Computed values

| crystal | symmetry | system | theory | remark | result |
|---|---|---|---|---|---|
| Ag<sub>3</sub>BiO<sub>3</sub> | I4<sub>1</sub> | Ag<sub>Bi</sub> defect, 8b (0.1, 0.78, 0.63), μ<sub>i</sub> set by the competing phases the host would decompose into | r²SCAN with HSE06 band edges | further charges may be stable | defect formation energy at mid-gap 0.58 eV |
| Ge<sub>2</sub>Rh<sub>2</sub>Sr(101) surface | I4/mmm | half a plane of Sr termination above Rh | r2SCAN | - | surface energy per unit area 1.40 J/m^2 |